Task: estimate the r²SCAN result for TlTaN2 (Pbca) (no spin).
Answer: density 9.28 g/cm³ and cohesive energy 5.60 eV/atom

Task: estimate the r²SCAN result for Zn₂ScAlO₅ (P6₃/mmc).
Answer: density 4.73 g/cm³, energy above competing phases 45 meV/atom and cohesive energy 5.45 eV/atom

Q: What does r²SCAN give for Mn₆Si₂B (P6̄2m)?
A: The density is 6.11 g/cm³, the energy above competing phases is 37 meV/atom, the cohesive energy is 4.18 eV/atom and the states at Fermi level is 0.44 per eV per atom.

Q: What does r²SCAN give for Cu₆Si (R3̄m)?
A: The density is 8.38 g/cm³, the energy above competing phases is 45 meV/atom, the cohesive energy is 4.02 eV/atom and the states at Fermi level is 0.27 per eV per atom.